DFT results

| Crystal | Symmetry | Case | Theory | Remark | Substitution energy [eV] |
|---|---|---|---|---|---|
| V5Se4 | I4/m | La substituting for V (12-fold site), 1 in 15 | r2SCAN+SOC | doubtful: it includes the strain energy of another functional's geometry | 3.65 |
| AgAlS₂ (silver aluminum sulfide) | P3m1, trigonal | As substituting for Ag (As_Ag), 1 of 9 replaced | PBEsol | - | 1.45 |
| Pd₅In | R32, rhombohedral | Au substituting for Pd (Au_Pd) (next to 2 In and 10 Pd), 1 of 20 replaced | HSE06 | doubtful: it includes the strain energy of another functional's geometry | -0.01 |
| Cd₂HgS₃ | P1, triclinic | Bi substituting for Cd (Bi_Cd) (site 2 of 3), 1 of 12 replaced | r2SCAN | - | 2.34 |
| Sn2TiO4 | P42/mbc | Au substituting for Sn, 1 in 8 | r2SCAN+rVV10 | - | 2.48 |
| SrCuInS₃ | Cmcm, orthorhombic | I substituting for S (I_S) (5-fold site), 1 of 18 replaced | LDA | doubtful: it includes the strain energy of another functional's geometry | 0.65 |
| Ga₄P₂AsSb | P222₁, orthorhombic | Sn substituting for As (Sn_As), 1 of 4 replaced | MACE-MPA-0 (machine-learned potential) | - | 1.15 |
| GaAl₇P₃As₅ | Pm, monoclinic | Ge substituting for Al (Ge_Al) (site 6 of 7), 1 of 14 replaced | PET-MAD-S 1.6 (machine-learned potential) | - | 1.39 |
| LaSc₂Ga₂ | I4/mmm, tetragonal | Nb substituting for Sc (Nb_Sc), 1 of 10 replaced | PET-OMat-S (machine-learned potential) | - | 0.70 |
| Pd₁₂Au₃Bi | P4/mmm, tetragonal | Li substituting for Pd (Li_Pd) (site 3 of 5), 1 of 24 replaced | SCAN+rVV10 | doubtful: it includes the strain energy of another functional's geometry | -1.18 |
| B2 ruthenium aluminide | - | Au substituting for Al (Au_Al), 1 of 16 replaced | PBEsol | - | 2.61 |
| Ca9In3O2 | P-3m1 | Ge substituting for In (site 2 of 2), 1 in 6 | PBEsol | - | -0.47 |
| Cu2SiSe3 | Imm2 | Sb substituting for Se (next to 3 Cu and 1 Si), 1 in 15 | PBEsol | - | 1.57 |
| tausonite (strontium titanate) | - | Mn substituting for Ti (Mn_Ti), 1 of 8 replaced | WC | doubtful: it includes the strain energy of another functional's geometry | 4.33 |
| Zn₂GeO₄ (zinc germanate) | I4₁/amd, tetragonal | B substituting for Ge (B_Ge), 1 of 4 replaced | LDA | doubtful: it includes the strain energy of another functional's geometry | 0.79 |
| hexagonal zinc metatitanate | - | Rh substituting for Ti (Rh_Ti), 1 of 8 replaced | PBEsol | doubtful: two programs disagree under PBEsol | 7.71 |
| B5N2P2As | I-4m2 | Zn substituting for B (next to 2 N), 1 in 25 | PET-OMat-S (machine-learned potential) | - | 0.05 |
| InGa₄Al₃As₈ | Pm, monoclinic | Cd substituting for Ga (Cd_Ga) (site 4 of 4), 1 of 16 replaced | LDA | doubtful: it includes the strain energy of another functional's geometry | 1.12 |
| tetragonal silver indium selenide | - | Si substituting for In (Si_In), 1 of 10 replaced | HSE06 | doubtful | 1.86 |
| PdCu₂In | P4/mmm, tetragonal | Fe substituting for Cu (Fe_Cu), 1 of 16 replaced | r2SCAN | - | 0.61 |
| Hf₂NbC₃ | P-3m1, trigonal | Zr substituting for Nb (Zr_Nb), 1 of 4 replaced | r2SCAN+rVV10+SOC | - | -0.72 |
| Ta₈V | I4/mmm, tetragonal | Sc substituting for Ta (Sc_Ta) (14-fold site), 1 of 24 replaced | PET-OMAD-S (machine-learned potential) | - | 0.69 |
| CaScAu4Al2 | R-3m | Sn substituting for Al, 1 in 8 | r2SCAN | - | 0.37 |
| Zr₂N₂S | P-3m1, trigonal | P substituting for N (P_N), 1 of 12 replaced | PBEsol | - | 3.99 |
| Mg₅Zn₃ | P6₃/mcm, hexagonal | Al substituting for Zn (Al_Zn), 1 of 12 replaced | r2SCAN | - | 0.38 |
| NbIr3 | Pm-3m | Zn substituting for Ir, 1 in 24 | HSE06 | doubtful: it includes the strain energy of another functional's geometry | 1.27 |
| TiPt₉Pd₂ | P4/mmm, tetragonal | Ni substituting for Pd (Ni_Pd), 1 of 4 replaced | PBEsol | - | 0.04 |
| 4H(b)-tantalum diselenide | - | Sb substituting for Se (Sb_Se) (site 2 of 2), 1 of 32 replaced | rev-vdW-DF2 | doubtful: the cells may differ in a second way, such as a distortion that only some of them made, so their differences needn't come from the stated change | 2.13 |
| Si₂Te₂I | P-1, triclinic | Ge substituting for Si (Ge_Si) (next to 1 Si and 3 Te), 1 of 12 replaced | HSE06+D3(BJ) | doubtful: it includes the strain energy of another functional's geometry | 0.21 |
| Pb₅CdS₆ | C2/m, monoclinic | Bi substituting for Pb (Bi_Pb) (site 3 of 3), 1 of 15 replaced | HSE06 | - | 1.27 |
| ZrMoSi₄C₆ | Pmm2, orthorhombic | Hf substituting for Zr (Hf_Zr), 1 of 4 replaced | PBEsol | - | -0.15 |
| SrPt2GaAl | I-4m2 | Au substituting for Pt, 1 in 10 | MS0 | doubtful: it includes the strain energy of another functional's geometry | 0.49 |